| crystal | symmetry | system | functional | remark | result |
|---|---|---|---|---|---|
| MgZn2Te3 | Imm2 | - | PET-MAD-S 1.6 (machine-learned potential) | - | Voigt–Reuss–Hill shear modulus 18.67 GPa; Young's modulus E in the Hill approximation 48.84 GPa; polycrystalline Poisson's ratio ν (Hill average) 0.308; longitudinal sound speed in the polycrystalline material 3.694 km s⁻¹; transverse acoustic velocity vT in polycrystalline form 1.944 km s⁻¹; θD^el 208.0 K |
| NaBa4Ta3O12 | Im-3m | - | HSE06 | doubtful | harmonic mean of the directional hole effective masses 0.975 m_e |
| CrSn2TaO8 | Immm | - | PBEsol | - | conduction-band effective mass 0.61 m_e |
| C14H24N2NiO15P4 | C2/c | -1% biaxial strain parallel to (001) | HSE06 | - | maximum site-projected spin moment 1.742 μB |
| Zn3MgO | Pm-3m | - | MACE-MPA-0 (machine-learned potential) | without LO-TO splitting | highest Γ-point phonon frequency 578 cm⁻¹ |
| Ti3Co3Ge2Si | P-62m | - | PBEsol | - | lattice parameter a 6.078 Å; lattice parameter c 3.658 Å; ρ 7.006 g cm⁻³; average nearest-neighbor distance ⟨dNN⟩ 2.420 Å; shortest Co–X distance (X in the first shell) 2.327 Å; longest Co bond length in the first coordination shell 2.893 Å |
| CrFe2Pd | Fm-3m | - | PBEsol | not the ground state; doubtful | average volume per atom 12.2 Å³ per atom |
| CsKIn2O2 | Cm | - | r²SCAN | - | conduction-band effective mass 0.51 m_e |
| Cu4Rh2NiAl7 | C2/m | - | r2SCAN+rVV10 | doubtful: it includes the strain energy of another functional's geometry | enthalpy of formation -0.56 eV per atom |
| Fe3Co4Si | I4/mmm | - | PBEsol | - | net magnetic moment μ 1.70 Bohr magnetons per atom |
| CISb | Pmmn | - | HSE06+D3 | - | conduction-band effective mass 0.75 m_e |
| HfTa2VC3 | R3m | - | r²SCAN | - | density of states within about 0.2 eV of the Fermi energy 0.699 states/eV per atom |
| Mg2Zn3S2Se3 | Imm2 | - | HSE06 | - | calculated Eg 2.98 eV |
| L12 Ni3Al | - | +1% biaxial strain parallel to (001) | EAM (force field) | - | elastic strain energy 1.010 meV/atom; average in-plane stress (tensile positive) 1.233 GPa |
| ReFe2Si | Fm-3m | - | PBEsol+SOC | - | density of states within about 0.2 eV of the Fermi energy 0.785 states/eV per atom; maximum site-projected spin moment 1.180 μB; maximum absolute site-resolved orbital moment m_orb 0.059 μB |
| Sc2SbTe | R-3m | - | WC | - | density of states within about 0.2 eV of the Fermi energy 0.540 states/eV per atom; average vF 4.680 10⁵ m/s |
| PbHfS3 | R3c | -2.4% biaxial strain parallel to (0001) | HSE06 | - | calculated min. direct gap 1.918 eV; harmonic mean of the directional hole effective masses 0.604 m_e; elastic strain energy 12.84 meV/atom; average in-plane stress (tensile positive) -3.565 GPa |
| NaSO4 | P-1 | - | WC | doubtful: it includes the strain energy of another functional's geometry | enthalpy of formation -1.46 eV per atom |
| Ni3AlZn2Ga | C2/m | -2.4% biaxial strain parallel to (010) | PET-OMAD-S (machine-learned potential) | - | average volume per atom 12.5 Å³ per atom |
| Sb2SeO6 | Ccce | - | r²SCAN | - | average volume per atom 13.1 Å³ per atom |
| CaSnTeO6 | P312 | - | mBJ | - | harmonic mean of the directional hole effective masses 4.526 m_e |
| TaTi2 | Cmmm | - | SevenNet-l3i5 (machine-learned potential) | doubtful: it relaxed to a cell whose proportions differ from the given one's by over 8% | lowest zone-centre optic mode frequency (negative when imaginary) 26.56 cm⁻¹ |
| HfTiCo2Ge4 | P4mm | - | r²SCAN | - | calculated Eg 0.00 eV |
| CaMgPb2P4 | Aem2 | - | MACE-MPA-0 (machine-learned potential) | - | bulk modulus K 44 GPa |
| Ta6W | C2/m | +4.5% biaxial strain in the (010) plane, other dimensions held | r²SCAN | - | density of states within about 0.2 eV of the Fermi energy 1.148 states/eV per atom; elastic strain energy 92.71 meV/atom; average in-plane stress (tensile positive) 16.96 GPa |
| SrRh2SiGe | Fmm2 | ordered, space group I4mm | SG4 | - | density of states within about 0.4 eV of the Fermi energy 0.353 states/eV per atom |
| Al6Ge5 | R-3c | - | r2SCAN+D3(BJ) | - | calculated Eg 0.67 eV |
| C12H16NiO2S8 | P-1 | - | HSE06+D3(BJ) | - | conduction-band effective mass 2.12 m_e |
| Cr3Rh13 | Amm2 | P = 4 GPa | r²SCAN | doubtful | net magnetic moment μ 0.28 Bohr magnetons per atom |
| SiBr4 | I-43m | - | revM06 | - | calculated Eg 7.25 eV |
| LuPd5Al4 | P4/mmm | - | PBEsol | - | average volume per atom 15.0 Å³ per atom |
| Rb2NbI6 | Fm-3m | - | rSCAN | - | calculated Eg 0.00 eV |